First-principles data

HISS run on F on O's site in amorphous Ga-Zn oxide (Ga:Zn = 1:2) (remark: a learned potential made the glass; not checked against measurements; a lower hop is often missed; one hop doesn't show how mobile it is; the sites that gave a value needn't be typical) finished: SD of the lowest hop barrier over sites, F hopping at charge +1 = 0.47 eV
ωB97M-V/SMD//B3LYP-D4 with no outer waters run on aqueous [Au(NO3)2]⁻ ion, linear, singlet, ligand bound by 2 O; ligand, in any protonation state: nitrate finished: Au charge in Knizia's intrinsic atomic orbital scheme = 0.57 e, mean IAO group charge of a coordinated NO3 unit = -0.79 e